DFT results

AM05 gives MnTiBa₂O₆ in P4/mmm, No. 123 (with the lattice vectors of Ba₂ZrMnO₆) a total DOS at the Fermi energy of 0.210 states/eV per atom, a DOS spin polarization near E_F of 78.48 % and a largest single-site spin moment (m_max) of 2.825 μ_B.
PBEsol gives OsPAs in Pmn21 a harmonic mean of the directional hole effective masses of 1.150 m0.